{"formula": "orthorhombic Th6Cd7", "sg": "Pbam", "xc": "DFT (r2SCAN)", "N(EF) including spin-orbit coupling [per eV per atom]": 0.72}